r2SCAN+rVV10 run on amorphous Y2Si2O7, reaction Y-O + H2O → Y-OH + H-O of one molecule with one Y-O bond, at one 2.39 Å bond picked for a low transition state, with the attacked Y bonded to 8 O, and the leaving O to 1 Si and 2 Y at angles of 92° and 112° to the bond, in the product (remark: a learned potential made the glass; other bonds change too; the molecule falls apart with no barrier) finished: Bader charge on the attacked Y atom = 2.29 e, atoms-in-molecules (AIM) net charge of the leaving oxygen = -1.52 e, Bader charge q of the O from the incoming molecule = -1.38 e, Bader effective charge of the H atom that undergoes transfer = 0.67 e